Q: What does PBEsol give for Zr₄MoGe₃ (P-31m, #162)?
A: The bulk resistivity at room temperature is 101.7 μΩ cm.

Q: What does r2SCAN give for Y₈N₇ (Fm-3m, #225)?
A: The bulk resistivity at room temperature is 27.8 μΩ cm.